Calculated properties

With DFT-r2SCAN, we obtain for an O atom (bonded to 1 In and 2 Ga; 3.41 Å from the defect) at an O vacancy holding one H (charge +1; as H on metal; the missing O was bonded to 1 In, 1 Ga and 2 Zn; nearest metals Ga at 1.9 Å, Zn at 2.0 Å, In at 2.1 Å, Zn at 2.6 Å and Ga at 3.5 Å) in non-crystalline InGaZnO4 formed by cooling at 270 kelvin per picosecond (remark: such values missed their lab check; a learned potential made the glass) a ¹⁷O QCC (C_Q) of 5.17 MHz and a η_Q of 0.51.